First-principles data

r²SCAN run on Ca3Zn9Si2 in Immm finished: resistivity times mean free path along worst axis = 21.8 ×10⁻¹⁶ Ω m²
r²SCAN run on CaLa2Au8 in C2/m finished: shear modulus = 15.1 GPa, Young's modulus = 42.7 GPa, Poisson ratio = 0.42, density = 12.6 g/cm³, hydrostatic bulk modulus = 84.5 GPa, universal anisotropy index = 5.5
r2SCAN+rVV10 run on SrIr4Bi12 in Im-3, No. 204 finished: interband ε2 (3 eV) = 18, interband ε2 (5 eV) = 7.3
r²SCAN run on NbWAl6 in P4/mmm, No. 123 finished: shear modulus = 98.9 GPa, Young's modulus = 242 GPa, Poisson ratio = 0.22, density = 5.95 g/cm³, hydrostatic bulk modulus = 147 GPa, universal anisotropy index = 0.88
r²SCAN run on La3Ru3Al in Cmcm, No. 63 finished: states at the Fermi level = 0.60 per eV per atom
r²SCAN run on Sr2RuZn6 in P-3m1, No. 164 finished: energy of formation = -0.13 eV per atom
r2SCAN+rVV10 run on La6Bi3SbSe2 in C2/m, No. 12 finished: mean Bader basin volume (La) = 24.6 Å³, mean Bader basin volume (Bi) = 45.3 Å³, mean Bader basin volume (Sb) = 43.9 Å³, mean Bader basin volume (Se) = 36.0 Å³
r²SCAN run on Co2PtSi2 in P4/mbm, No. 127 finished: bulk modulus = 236 GPa